First-principles data

According to r²SCAN, Mg diffusion via vacancies in cubic NiAl in Pm-3m, No. 221 (on the Ni sublattice, in a pair with one Ni vacancy) (remark: not checked against measurements) has a solute-vacancy binding energy (positive if they attract) of 0.10 eV.